Simulation summary

HfTi$_2$N$_3$(010) slab in Immm, 8.7 Å film | GGA-PBE | avg. NN distance r$_{NN}$: 2.101 Å | film thickness measured between the outermost atomic centers: 6.629 Å | minimum interatomic distance: 2.021 Å
W$_2$Mo, thin (001)-oriented layer, about 14 Å thick | DFT-LDA | N(E) within ~0.2 eV of E$_F$: 0.788 states/eV per atom
Sn$_2$GeSi in P3m1, In$_{Sn}$ (next to 4 Ge), 1 in 16 | GGA-PBE | N(E) within ~0.4 eV of E$_F$: 0.147 states/eV per atom
MnVP2 in Pmn21, (010) surface, 15.8 Å film | GGA-PBEsol (remark: doubtful) | avg. NN distance r$_{NN}$: 2.301 Å | film thickness measured between the outermost atomic centers: 14.81 Å | minimum interatomic distance: 2.285 Å